Calculated properties

[r2SCAN+rVV10] (Al, Mo) co-doped rutile TiO₂ with 2 Al and 1 Mo on Ti sites in 8 formula units, most stable configuration found, fully relaxed cell, orthorhombic Imm2 (remark: not checked against measurements): O contribution to the valence band maximum = 0.98, Mo weight at the conduction band minimum (CBM) = 0.59, O weight at the conduction band minimum (CBM) = 0.23, Ti weight at the conduction band minimum (CBM) = 0.17
[r2SCAN+rVV10] perovskite-structured CaHfO₃, biaxially strained (001) film, ε = -3%, space group P21/m (remark: not checked against measurements): O contribution to the valence band maximum = 0.94, Hf contribution to the valence band maximum = 0.05, Hf weight at the conduction band minimum (CBM) = 0.83, Ca weight at the conduction band minimum (CBM) = 0.09, O weight at the conduction band minimum (CBM) = 0.08
[r2SCAN+rVV10] Ruddlesden-Popper Sr₄Ti₃O₁₀ with 1 Sr replaced by La and 1 Ti replaced by Al per 2 formula units, lowest-energy configuration found, zero stress, space group C2 (remark: not checked against measurements): O contribution to the valence band maximum = 0.97, Ti weight at the conduction band minimum (CBM) = 0.95
[r2SCAN+rVV10] perovskite SrTiO₃ with 1 Sr replaced by La and 1 Ti by Al in a supercell of 4 formula units, (111) film strained to lattice-match SrRuO₃, minimum-energy configuration among those sampled, P1 space group (remark: not checked against measurements; for one orientation of the dopants): O contribution to the valence band maximum = 0.97, Ti weight at the conduction band minimum (CBM) = 0.95
[r2SCAN+rVV10] TiO₂ in the rutile structure, orthorhombic Imma film, (110) orientation, biaxial strain of -1% (remark: not checked against measurements): O contribution to the valence band maximum = 0.97, Ti weight at the conduction band minimum (CBM) = 0.96
[r2SCAN+rVV10] rutile TiO2 with 1 Al for Ti and 1 F for O in 16 formula units, lowest arrangement found, stress-free, space group Cm (remark: not checked against measurements): O contribution to the valence band maximum = 0.97, Ti weight at the conduction band minimum (CBM) = 0.96
[r2SCAN+rVV10] rock-salt MgO, (001) film clamped to the lattice of VN, space group I4/mmm (remark: not checked against measurements): O contribution to the valence band maximum = 0.99, O weight at the conduction band minimum (CBM) = 0.51, Mg weight at the conduction band minimum (CBM) = 0.49
[r2SCAN+rVV10] rutile TiO2 with 1 Ga for Ti and 1 interstitial H in 16 formula units, lowest arrangement found, stress-free, space group P1 (remark: not checked against measurements; the rutile cell can't hold a distortion that may lower it): O contribution to the valence band maximum = 0.97, Ti weight at the conduction band minimum (CBM) = 0.95, O weight at the conduction band minimum (CBM) = 0.05